DFT results

Compound, Case, Method, Remark, Shortest nonbonded Si···Cl distance between adsorbate Si and surface Cl [Å], "Largest Si-Si bond length change, adsorbed minus free molecule [Å]", Largest change in d(Si–H) from the free to the adsorbed molecule [Å]
"Si2H6 on Si0.5Ge0.5(100)-(2×1):Cl, one Cl on every dimer atom", "molecular adsorption, coverage 0.82 nm⁻²", r2SCAN+rVV10, "one random arrangement of the alloy; at best metastable, as a reacted form is lower in r2SCAN+rVV10", 3.67, 0.005, 0.002